crystal  space group  case  method  calculated electronic gap between occupied and empty levels [eV]
pyrite-type PdN2  Pa-3  Ta substituting for Pd, 1 in 16  vdW-DF3-opt1  0.000